BaCd₃O₄ in No. 65, constrained to the BaSr₃O₄ lattice by mBEEF → D(E) averaged from about 0.2 eV below to about 0.2 eV above EF 0.196 states/eV per atom
C₂HgN₂ in No. 122, [110], [001] shear strain component = +3% by rev-vdW-DF2 (remark: doubtful: it relaxed to a cell whose proportions differ from the given one's by over 8%) → directional harmonic mean hole mass ⟨1/mh*⟩⁻¹ 2.076 m₀, strain energy 0.183 meV per atom, stress in shear 0.114 GPa
Pb2ZnSeTe2 in I4/mmm by OFR2 (remark: doubtful: it includes the strain energy of another functional's geometry) → ΔEf -0.34 eV per atom
CdSnSeTe, two-dimensional (2D) nanosheet, isotropic in-plane strain of +2% by WC (remark: doubtful) → E_vac − E_VBM 5.20 eV
CoPd2Ni5 in Cmmm by EAM (force field) (remark: without LO-TO splitting) → highest phonon wavenumber at q = 0 (without LO–TO splitting) 288 cm-1
C₄H₅BrClN₃ in No. 2, at p = 1.5 GPa by PBEsol+D3(BJ) (remark: doubtful) → CBM effective mass 4.77 m₀
C10H8Br2F2Sb2Ni in P-1, on the lattice of C10H8Br2F2Sb2Pt by BEEF-vdW → calculated bandgap 0.00 eV
C₅H₉I₄Hg₂NO₂ in No. 1 by GAM (remark: doubtful: it includes the strain energy of another functional's geometry) → ΔEf -0.41 eV per atom